Simulation summary

crystal	space group	case	theory	remark	result
MgCl2 (10-14) surface	-	reaction Mg(dmae)* + Cl* → Mg vacancy + MgCl(dmae)(g) (dmae = 2-dimethylaminoethoxide) at a top Mg atom (originally bonded to 5 Cl), cell area 1.56 nm²	r2SCAN+rVV10	not checked against measurements	desorption energy of the etch product 4.05 eV
Ti-N bond-breaking reaction in wet etching of an oxidized titanium nitride surface (modeled as the cluster Ti(OH)3-NH2) by aqueous HCl	-	pathway with the new ligand coordinating to the metal first, 3 additional explicit waters, preformed etchant complex at 1 mol/L	ωB97M-V/SMD//B3LYP-D4	this method missed its lab check; includes the metal's uptake of water; the metal may hold too few waters	electronic energy of the first transition state relative to the separated reactants (Ti-Cl forms) -92.0 kJ/mol; electronic energy of the intermediate relative to the separated reactants (with the bond whole and a new group other than water on the metal) -109.8 kJ/mol; electronic energy of the second transition state relative to the separated reactants (Ti-N breaks) -71.9 kJ/mol
reconstructed clean β-Ga2O3(010)	-	recoil ejection of Ga from the surface, Ga held by 4 Ga-O bonds to the surface, 0.29 Å below the outermost atom, knocked at 50° to the outward normal with a random open azimuth, 20.55 eV recoil, single trajectory, 1.37 nm² slab cell, 0 K	r2SCAN molecular dynamics	-	force pulling the Ga back (at 97.96 fs) 0.92 eV/Å; force pulling the Ga back (at 117.53 fs) 0.75 eV/Å; force pulling the Ga back (at 139.33 fs) 0.45 eV/Å
stibnite Sb2S3	Pnma, no. 62	P at an interstitial site	HSE06	a lower state may be missing; a charge may not be stable; this method missed its lab check	transition level above valence band (-1/-3) 1.61 eV; transition level below conduction band (-1/-3) 0.23 eV
bare Ta(110)	-	ordered monolayer of the phosphonic acid C12H27O3P (R-PO(OH)2 → RPO3H* + ½ H2, R = dodecyl), 3.72 molecules per nm², 2 per cell	optB88-vdW on rev-vdW-DF2 geometries	this kind of calculation missed its lab check; such changes were mostly too negative; noisy by about 0.05 eV	change in work function on coating -2.33 eV
pristine TiN(100)	-	N atom (in C2H6N; bonded to 2 C, and to Ti of the surface) of the adsorbed product of the step W(NtBu)2(NMe2)2 → W(NtBu)2(NMe2)* + NMe2*, coverage 0.86 × 10¹⁴ cm⁻²	PBEsol ΔSCF on r2SCAN+rVV10 geometries	not checked against measurements; the product may have lower forms	core-level N 1s binding-energy shift (relative to N bonded to 2 C and W in gaseous W(NtBu)2(NMe2)2, after adding the adsorbate-free surface's work function) -2.63 eV
reaction of adsorbed Ru(CO)5 with adsorbed O to give adsorbed Ru(CO)4 and adsorbed CO2 on Ru(0001) pre-covered with 10.1 O atoms per nm²	-	A = 1.59 nm²	r2SCAN+rVV10//rev-vdW-DF2	the same calculation in rev-vdW-DF2 missed its lab check on clean surfaces' barriers; an adsorbed state may be short-lived; the path may rise further; only an estimate, as no saddle converged	activation barrier from the separately adsorbed reactants 1.99 eV
hydroxylated α-phase Al2O3(0001) at 15.3 bridging OH per nm²	-	reaction O-H* + Sn(tBu)(NMe2)3 → O-Sn(tBu)(NMe2)2* + HNMe2 (first ligand exchange), simulation cell of area 1.37 nm²	transition-state theory on rev-vdW-DF2//r2SCAN+rVV10	r2SCAN+rVV10 missed its lab check on barriers; a lower path may exist	log10 of the rate constant of crossing the barrier in s⁻¹ (from the adsorbed state, 100 °C) 2.0; log10 of the rate constant of crossing the barrier in s⁻¹ (from the adsorbed state, 200 °C) 4.2; log10 of the rate constant of crossing the barrier in s⁻¹ (from the adsorbed state, 300 °C) 5.6; log10 of the rate constant of crossing the barrier in s⁻¹ (from the adsorbed state, 400 °C) 6.6
o-HfO2	Pca2_1, no. 29	Sr-for-Hf substitution adjacent to a N-for-O substitution, net charge -1, oxygen site of coordination number 3, defect symmetry C1	HSE06 at r2SCAN's lattice	-	bond length N-O (at the defect) 1.525 Å
amorphous gallium-zinc oxide (1:1 Ga:Zn)	-	H atom (neighbours Zn at 1.58 Å (which has 3 O), Zn at 1.80 Å (5 O); nearest O at 2.59 and 2.81 Å) at interstitial H (charge -1; as H on metal; nearest metals Zn at 1.6 Å, Zn at 1.8 Å, Ga at 3.1 Å, Ga at 3.2 Å and Zn at 3.3 Å)	r2SCAN	such values missed their lab check, which had only other elements; a learned potential made the glass; usually not the lowest form at this charge	quadrupole coupling C_Q of ²H 0.073 MHz; field-gradient asymmetry η 0.26
α-quartz SiO2	P3_221, no. 154	S-for-O substitution adjacent to a S-for-O substitution, charge +1, spin 1/2, about C2 symmetry, nucleus: Si with 3 O at 1.59 to 1.60 Å and 1 S at 2.13 Å, 2.13 Å from the atom with the most spin, mean of 2 alike	PBEsol on HSE06 geometries	the isotropic part lacks core polarization	isotropic ²⁹Si hyperfine coupling a 11.2 MHz; axial ²⁹Si hyperfine coupling b (A∥ = a + 2b) -0.59 MHz
amorphous In-Ga-Zn-O (In:Ga:Zn = 1:4:1)	-	O atom (bonded to 1 In and 2 Ga; 2.83 Å from the defect) at an O vacancy (charge 0; the missing O was bonded to 3 Ga; nearest metals Ga at 1.4 Å, Ga at 1.7 Å, Ga at 2.4 Å, Ga at 3.5 Å and In at 3.6 Å)	r2SCAN	not checked against measurements; a learned potential made the glass; with the core hole its sign may differ	initial-state O 1s binding-energy shift (relative to its element's mean in the defect-free film) -0.31 eV; initial-state O 1s binding-energy shift (relative to the same atom without the defect) -0.22 eV
Ho-doped polar orthorhombic ZrO2 (Pca2₁) with Ho on 6.25% of cation sites and charge-compensating vacancies on 1.56% of O sites	-	zero stress, one Zr30Ho2O63 special quasirandom structure (SQS)	PBEsol	not checked against measurements	Hill bulk modulus 203 GPa; Hill shear modulus 95 GPa
rhombohedral Bi2Te3	R-3m	Fe on Bi's site, with the pure elements as reservoirs	rev-vdW-DF2 with HSE06 band edges	not converged with the cell's size; not checked against measurements	formation energy with Fermi level in mid gap 1.39 eV; most stable charge with Fermi level in mid gap 0.00 e
amorphous indium-zinc oxide (2:1 In:Zn)	-	O atom (bonded to 1 In and 3 Zn at 1.94 to 2.30 Å), no defects, quench #5	LAK on r2SCAN geometries	such values missed their lab check; a learned potential made the glass	quadrupole coupling C_Q of ¹⁷O -1.95 MHz
SiH4(ads) → SiH3(ads) + H(ads) on iPr-dad-precovered (0.6 nm⁻²) Co/Si-terminated CoSi(100)	-	1.56 nm² cell, iPr-dad: 1,4-diisopropyl-1,4-diazabutadiene	RPBE//rev-vdW-DF2	the saddle has no imaginary mode on a rigid slab; the saddle is mainly another motion than the bond's breaking; the clean surface's value is doubtful; the clean surface's cell may differ in width	energy of the transition state less that on the clean surface, both relative to the gas -0.01 eV
the reaction Co(cyclo[CCHCHCHCH])* → Co* + cyclo[CCHCHCHCH]* on Co/Si-terminated CoSi2(110)	-	-	r2SCAN+rVV10//rev-vdW-DF2	the same calculation in rev-vdW-DF2 missed its lab check; the saddle has no imaginary mode on a rigid slab	activation barrier from the adsorbed reactant 0.65 eV
O vacancy with 2 N in place of 2 O beside it near the interface of Al2O3 on GaN(0001)	-	GaN(0001)/a-Al2O3, Ga face, interface 1, distance 0.8 Å into a-Al2O3	TASK	one site in one model; the glass itself may hold the carrier; involves a charge at which two N have bonded as N2 or its anion; the defect moves or rebonds away from this site; includes a wider rearrangement of the stack; the same calculation in HSE06 missed its lab check	transition level above valence band of GaN (+4/+3) 0.46 eV; transition level above valence band of GaN (+3/0) 0.31 eV
unmodified ZrO2(-111) in the monoclinic phase	-	ordered monolayer of the alcohol C4H10O (R-OH → RO* + H*, R = butyl, H* on a surface anion), 4.51 × 10¹⁴ molecules/cm², 2 per cell	BEEF-vdW on rev-vdW-DF2 geometries	not checked against measurements; protons moved, so the layer isn't quite the equation's product	reaction energy per molecule (from the uncoated surface and the gas, negative if favourable) -1.14 eV
C2H5 adsorbed on the Rh(111) surface with 1.9 preadsorbed acetylacetonate ligands per nm²	-	1.57 nm² cell, acac: acetylacetonate	rev-vdW-DF2	this method missed its lab check on clean surfaces	formation energy (against CH4(g) and H2(g)) 0.90 eV
amorphous In-Ga-Zn-O (In:Ga:Zn = 2:3:1)	-	O atom (bonded to 2 In, 1 Ga and 1 Zn; 3.53 Å from the defect) at interstitial H (charge -1; as a hydroxyl; nearest metals Ga at 2.4 Å, Ga at 2.8 Å, Zn at 2.8 Å, In at 2.9 Å and In at 3.1 Å)	LAK on r2SCAN geometries	such values missed their lab check; a learned potential made the glass; it may ionize in a larger cell; metals trap two of the electrons, and in HSE06 such forms are almost never as stable as charge +1; includes a lasting rearrangement of the glass	quadrupole coupling C_Q of ¹⁷O 3.26 MHz
bare Mo(110)	-	band of the antisymmetric Mo-N stretch of N bonded to C and three Mo (the lower in wavenumber of 2 such; one mode per cell) at the reacting site after the step NMe2* → NMe* + CH3* (earlier: NMe2 is adsorbed alone), 1.1 nm² cell	r2SCAN+rVV10	such values missed their lab check in r2SCAN+rVV10; the product may have lower forms	harmonic wavenumber 346 cm-1; harmonic wavenumber with D in place of H 336 cm-1
clean W(110)	-	C atom (bonded to 2 H, C and Ga, and to W of the surface; one of 3 alike) of intact adsorbed GaEt3, coverage 0.88 × 10¹⁴ cm⁻²	r2SCAN+rVV10	at best metastable, as a reacted form is lower	shortest bond length C-H 1.09 Å; longest bond length C-H 1.14 Å; bond length C-C 1.52 Å; bond length C-Ga 2.02 Å; bond length C-W (to the surface) 2.63 Å; height above the adsorbate-free surface's top heavy atom 2.7 Å
tetragonal SrTiO3	I4/mcm	Al on Ti's site next to F on O's site, charge +1, spin 1/2, on the O site with 4 Sr and 2 Ti at a mean 2.49 Å, about C1 symmetry, nucleus: Sr with 11 O at 2.68 to 2.82 Å and 1 F at 2.94 Å, 2.72 Å from the atom with the most spin	HSE06	some of the distortion may be the host's own; the sign means little, as η is near 1	quadrupole coupling eQVzz/h of ⁸⁷Sr 13.3 MHz; field-gradient asymmetry η 0.99